Simulation summary

HISS+SOC gives the (101) surface of Rb2TeO2F4 [I4/m] (15.3 Å film) a valence band maximum below the vacuum level of 8.36 eV.
mBEEF predicts that the (001) surface of SrLaAgSe3 [P21/m] (9.7 Å film) has a valence band maximum below the vacuum level of 5.15 eV.
WC gives the (10-10) surface of K2HfH6 [P-62m] (21.7 Å film) a valence band maximum below the vacuum level of 3.96 eV.
HISS+SOC predicts that the (100) LiAg3Cl4 surface [I-42m, No. 121] (8.7 Å slab) has a valence band maximum below the vacuum level of 8.56 eV.
HSEsol gives a two-dimensional crystal of Sn2PtSe6 [P-31m, No. 162] (4-layer-thick film) a valence band maximum below the vacuum level of 6.35 eV.
GGA-PBEsol predicts that the (010) K2PtSb2 surface [Cmcm, No. 63] (14.5 Å slab) has a valence band maximum below the vacuum level of 2.34 eV.
HSE predicts that the (100) GeSi3 surface [P-4m2, No. 115] (film thickness: 9.7 Å, termination: H) has a valence band maximum below the vacuum level of 4.94 eV.
MGGAC gives the (001) surface of LiYF4 [I41/a] (5.3 Å film) a valence band maximum below the vacuum level of 9.46 eV.
GGA-PBEsol predicts that the (110) ZrPbO4 surface [I41/a, No. 88] (7.4 Å slab) has a valence band maximum below the vacuum level of 6.27 eV.
HISS gives a film with its surfaces parallel to the (100) planes of AgZnVO4 (~8 Å thick) a valence band maximum below the vacuum level of 8.45 eV.
AM05 predicts that the (100) Sr2GeO4 surface [P21/m, No. 11] (10.8 Å slab) has a valence band maximum below the vacuum level of 5.21 eV.
r²SCAN predicts that the (110) Rb2PdF3Cl surface [Amm2, No. 38] (3.5 Å slab) has a valence band maximum below the vacuum level of 5.33 eV.
GGA-PBEsol gives the (10-11) Sc6TeO12 surface [R-3, No. 148] (11.8 Å slab) a valence band maximum below the vacuum level of 6.22 eV.
r²SCAN gives the (100) Rb2CdCl2Br2 surface [I4/mmm, No. 139] (10.4 Å slab) a valence band maximum below the vacuum level of 6.33 eV.
r2SCAN+D4 predicts that the (11-20) Ga3AlP3Sb surface [R3m, No. 160] (7.9 Å slab) has a valence band maximum below the vacuum level of 5.29 eV.
r²SCAN gives the (100) CaLa2ThN4 surface [I4/mmm, No. 139] (10.2 Å slab) a valence band maximum below the vacuum level of 2.77 eV.